[DFT-r2SCAN] ZrCu in P4/nmm: mass per unit volume = 7.417 g/cc, average distance from each atom to its closest neighbor = 2.702 Å, unit-cell parameter a = 3.293 Å, unit-cell parameter c = 6.389 Å, avg. NN distance at the Zr site (14 neighbors) = 3.085 Å [lab value: ZrCu (amorphous): density = 7.404 g/cm³]
[DFT-PBEsol] FeIrPd2 in Fm-3m: mass per unit volume = 13.54 g/cc, average distance from each atom to its closest neighbor = 2.638 Å, unit-cell parameter a = 6.092 Å, avg. NN distance at the Ir site (8 neighbors) = 2.638 Å
[DFT-PBEsol] YAlO3 (yttrium orthoaluminate) in R-3c: mass per unit volume = 5.417 g/cc, average distance from each atom to its closest neighbor = 1.956 Å, unit-cell parameter a = 5.257 Å, unit-cell parameter c = 12.60 Å, avg. NN distance at the Y site (12 neighbors) = 2.625 Å [lab value: YAlO3 (orthorhombic perovskite, Pnma): density = 5.35 g/cm³]
[DFT-r2SCAN] ZnLaScO4 in I4mm: mass per unit volume = 5.858 g/cc, average distance from each atom to its closest neighbor = 1.980 Å, unit-cell parameter a = 3.856 Å, unit-cell parameter c = 11.94 Å, avg. NN distance at the Zn site (5 neighbors) = 1.941 Å
[DFT-PBE] baddeleyite-type TiO2 in P21/c: mass per unit volume = 4.434 g/cc, average distance from each atom to its closest neighbor = 1.917 Å, unit-cell parameter a = 4.856 Å, b = 4.910 Å, unit-cell parameter c = 5.097 Å, conventional unit cell angle β = 100.2 ° [lab value: density = 4.72 g/cm³ (akaogiite)]
[DFT-PBE] NaHHf2O5 in Cm: mass per unit volume = 6.530 g/cc, average distance from each atom to its closest neighbor = 1.822 Å, unit-cell parameter a = 18.04 Å, b = 3.833 Å, unit-cell parameter c = 3.410 Å, conventional unit cell angle β = 96.26 °
[DFT-PBEsol] fcc erbium metal, -1.6% uniaxial strain along [001]: mass per unit volume = 9.182 g/cc, average distance from each atom to its closest neighbor = 3.484 Å, minimum distance from Er to its nearest neighbors = 3.484 Å, longest Er–X distance (X = first-shell neighbor) = 3.525 Å, average Poisson strain = 0.707 % [lab value: unstrained Er (hcp, P63/mmc): density = 9.07 g/cm³]
[DFT-PBE] Ge3As4 in P6_3/m: mass per unit volume = 4.420 g/cc, average distance from each atom to its closest neighbor = 2.506 Å, unit-cell parameter a = 10.47 Å, unit-cell parameter c = 4.095 Å, avg. NN distance at the As site (3 neighbors) = 2.518 Å
[DFT-PBEsol] AlTaC2 in P3m1: mass per unit volume = 8.149 g/cc, average distance from each atom to its closest neighbor = 2.036 Å, unit-cell parameter a = 3.404 Å, unit-cell parameter c = 14.13 Å, mean first-shell distance at the Ta site = 2.134 Å
[DFT-PBEsol] In2Ga3AlP6 in Cm: mass per unit volume = 4.132 g/cc, average distance from each atom to its closest neighbor = 2.385 Å, unit-cell parameter a = 14.64 Å, b = 3.936 Å, unit-cell parameter c = 9.447 Å, conventional unit cell angle β = 105.8 °
[DFT-PBE] Cd3N in P6_322 (remark: doubtful): mass per unit volume = 7.670 g/cc
[DFT-PBE] Fe3Mn2Ni7 in Pmmm: mass per unit volume = 8.275 g/cc, average distance from each atom to its closest neighbor = 2.503 Å, unit-cell parameter a = 3.524 Å, b = 3.589 Å, unit-cell parameter c = 10.92 Å, avg. NN distance at the Mn site (12 neighbors) = 2.549 Å